In the lab, InSb (F-43m) shows a bulk modulus of 47.4 GPa (zincblende). At the r²SCAN+rVV10 level, indium antimonide-I shows a bulk modulus K of 46 GPa.
According to r²SCAN, the (101̄6) hexagonal YHf₃N₄ surface (P6₃/mmc) has an electron work function of 3.13 eV.
According to r²SCAN, trigonal cadmium metaarsenate (CdAs₂O₆) (P3̄1m) has a formation energy from the elements of -1.40 eV/atom.
According to r²SCAN, the (110) surface of Sc2CoIr5B2 (P4/mbm) (another cut, no spin) has a γ_surf of 2.52 J/m^2.
At the r²SCAN+rVV10 level, orthorhombic ScVSi (Pmmn) shows a magnetization M of 0.00 μB per atom.
At the r²SCAN+rVV10 level, the (101̄2) trigonal Y₂ScN₃ surface (P3̄m1) shows an ionization potential of 3.42 eV.
According to the study of a defect (r²SCAN+rVV10, against HSE06's band edges), a nickel interstitial (Niᵢ) in cubic ordered Mg₀.₇₅Cd₀.₂₅Te (P4̄3m) has a defect formation energy E_f (EF at midgap, most favorable chemical potentials) of 1.78 eV and a ΔEf of the interstitial (EF at mid-gap, μ of the pure element) of 1.78 eV.
According to r²SCAN, orthorhombic Mg₂Pd₅Cu (Pbam) has a bulk modulus K of 138 GPa.
According to HSE, Na15Ba12AgAs16 (Cm) has a theoretical E_gap of 0.47 eV.
At the r²SCAN+rVV10 level, zinc-blende Ge₀.₅Si₀.₅ shows a ρ of 3.95 g/cm³, a decomposition energy (negative if stable) of 14 meV per atom and a cohesive energy Ec of 4.43 eV/atom.
According to r²SCAN, orthorhombic Sc₃CuGa₂ (Cmcm) has an atomic volume of 18.8 Å^3/atom.
At the r²SCAN level, the (10-13) surface of SrY2Se3 (P-3m1) shows a γ_surf of 0.65 J/m^2.
According to GGA-PBEsol, hexagonal Ti₆GaSn (P6̄m2) has a formation energy from the elements of -0.33 eV/atom.
At the HSE06 (on a learned potential's structures, which DFT didn't relax again where its forces were small, with any size correction from that potential's own relaxations, and in HSE06's lattice) level, orthorhombic LaGaO3 (Pnma) shows an energy barrier for interstitial hydrogen migration in three dimensions with the HSE06 hybrid functional of 0.466 eV.
At the r²SCAN level, monoclinic Fe₇Co₄Ga (C2/m) shows a maximum on-site magnetic moment of 2.98 μ_B, a volume magnetization μ0M of 2.17 T, an absolute value of the spin polarization at EF of 1 % and an energy of the lowest non-ferromagnetic order relative to the ferromagnetic state of 159 meV per magnetic atom.
According to r²SCAN, monoclinic Ca₃MoO₆ (P2₁/c) has a ρ of 4.06 g/cm³, a decomposition energy (negative if stable) of 8 meV per atom and a cohesive energy Ec of 5.82 eV/atom.